Calculated properties

Q: What does DFT (PBEsol) give for TiSi2C3 [P3m1]?
A: The bulk modulus B is 200 GPa.

Q: What does rev-vdW-DF2 give for CuMoTi2 [P4/mmm]?
A: The volume is 15.0 Å³ per atom.

Q: What does DFT (PBEsol) give for ordered Ge0.25Si0.75O2 [Cmmm] (remark: without LO-TO splitting)?
A: The highest optical phonon frequency at Γ is 899 cm⁻¹.

Q: What does r2SCAN meta-GGA give for Sn6SiO8 [F-43m] (shear strain of +1.12% between the [110] and [001] directions) (remark: without LO-TO splitting)?
A: The highest optical phonon frequency at Γ is 884 cm⁻¹.

Task: estimate the r2SCAN meta-GGA result for GaFe2MoN [P4/mmm].
Answer: lowest optical phonon frequency at Γ (imaginary shown as negative) 103.5 cm⁻¹

Task: estimate the r2SCAN meta-GGA result for Hf2N2S [P63/mmc].
Answer: volume 14.2 Å³ per atom

Q: What does DFT-LDA give for InAl3P2As2 [R3m] (at 4 GPa)?
A: The volume is 21.3 Å³ per atom.

Task: estimate the PET-OMat-S+D3(BJ) (machine-learned potential) result for CuPt-type In0.5Ga0.5P ((10-10) biaxial strain, ε = +2%).
Answer: E_strained − E_unstrained 7.850 meV per atom and mean biaxial stress (tension positive) 2.717 GPa

Task: estimate the r2SCAN meta-GGA result for Na6K3As2P [Immm] ((010) biaxial strain, ε = +3%).
Answer: calculated direct band gap 1.087 eV

Task: estimate the HSE06 hybrid DFT result for HfPt7 [Fm-3m] (remark: without LO-TO splitting).
Answer: highest optical phonon frequency at Γ 191 cm⁻¹

Q: What does r2SCAN+SOC give for Al2CuTi3 [P3m1]?
A: The volume is 15.9 Å³ per atom.

Q: What does WC give for SnV2 [I4/mmm] ((100) biaxial strain, ε = -1%)?
A: The DOS within ~0.2 eV of EF is 0.692 states/eV per atom and the mean magnitude of the group velocity on the Fermi surface is 3.147 10⁵ m/s.

Task: estimate the HSE06 hybrid DFT result for Pt2Sc2MgLi [P-1].
Answer: volume 17.8 Å³ per atom

Task: estimate the MACE-MPA-0 (machine-learned potential) result for Al3Cd3Sb3S2O [Cm].
Answer: S-wave velocity of the polycrystalline material 1.869 km/s and Debye temperature from elastic constants 211.4 K

Q: What does PET-MAD-S 1.6 (machine-learned potential) give for Al3In4P4Sb3 [R3m]?
A: The c44 is 24.41 GPa, the Poisson's ratio (Hill) is 0.292, the Vickers hardness (empirical model) is 4.226 GPa, the longitudinal acoustic velocity (polycrystalline average) is 4.603 km/s, the S-wave velocity of the polycrystalline material is 2.493 km/s and the Debye temperature from elastic constants is 275.7 K.

Q: What does MACE-MPA-0 (machine-learned potential) give for TiCuP2 [P4/nmm]?
A: The lowest optical phonon frequency at Γ (imaginary shown as negative) is 107.8 cm⁻¹.

Task: estimate the PET-MAD-S 1.6 (machine-learned potential) result for ZnPtGe4N4 [P42/mcm].
Answer: volume 30.9 Å³ per atom

Task: estimate the CHGNet 0.3.0 (machine-learned potential) result for wurtzite cadmium telluride [P63mc] (uniaxial strain ∥ [0001]: +0.5%).
Answer: lowest optical phonon frequency at Γ (imaginary shown as negative) 15.95 cm⁻¹

Q: What does BLYP give for Ba2Ag3In [Cm]?
A: The DOS within ~0.2 eV of EF is 0.632 states/eV per atom.

Task: estimate the DFT-LDA result for V3TiC4 [Pmm2].
Answer: volume 11.3 Å³ per atom

Task: estimate the DFT (PBEsol) result for Pt3Fe2Mn [P2/m] (remark: not the ground state).
Answer: lowest optical phonon frequency at Γ (imaginary shown as negative) 54.62 cm⁻¹

Q: What does DFT (PBEsol) give for MgBaS2 [Cmcm]?
A: The ΔEf is -1.78 eV per atom.

Task: estimate the DFT (PBEsol) result for W6B3C [Amm2] (remark: without LO-TO splitting).
Answer: highest optical phonon frequency at Γ 586 cm⁻¹

Task: estimate the optB88-vdW result for ordered W0.5Mo0.5Si1.75Ge0.25 [I4mm].
Answer: DOS within ~0.4 eV of EF 0.156 states/eV per atom